Simulation summary

| formula | space group | case | theory | result |
|---|---|---|---|---|
| FeNi2Pd3 | P2/m, monoclinic | - | DFT (r2SCAN) | volume 13.1 Å³/atom |
| (11-20)-oriented BaNi3 surface | R-3m, rhombohedral | 6.1 Å thick film | DFT-LDA | density of states within about 0.2 eV of the Fermi level 1.457 states/eV per atom; spin polarisation near the Fermi level -52.09 %; largest spin moment on one atom 0.522 μB |
| As3V5 | C2/c, monoclinic | P dopant on an As site (next to 2 As and 8 V), 1 out of 12 | DFT (r2SCAN) | substitution energy -1.15 eV |
| C2CrSc2 | C2/m, monoclinic | Nb dopant on a Sc site (4-fold site), 1 out of 12 | hybrid DFT (HSE06) | density of states within about 0.4 eV of the Fermi level 0.374 states/eV per atom |